Crystal & Functional & Remark & Result \\
\hline
Si diffusion along the Σ7 (321)[-111] symmetric tilt grain boundary in fcc Rh & PBEsol & the same calculation in r2SCAN missed its lab check & activation enthalpy of diffusion in the [$\bar{1}$11] direction, including any defect formation enthalpy 2.25 eV; activation enthalpy of diffusion in the [1$\bar{4}$5] direction, including any defect formation enthalpy 2.47 eV \\
W diffusion along the Σ11 (332)[1-10] symmetric tilt grain boundary in bcc Mo & PBEsol & the same calculation in r2SCAN missed its lab check & activation enthalpy of diffusion in the [1$\bar{1}$0] direction, including any defect formation enthalpy 3.39 eV; activation enthalpy of diffusion in the [11$\bar{3}$] direction, including any defect formation enthalpy 2.97 eV; minimum activation energy over directions, referenced to bulk diffusion -1.50 eV; lowest grain-boundary diffusion activation energy relative to bulk, including the segregation energy -1.49 eV \\